[DFT-LDA] germanium phosphide, ultrathin sheet, bilayer, 0° twist, P atop P: computed minimum direct band gap = 1.687 eV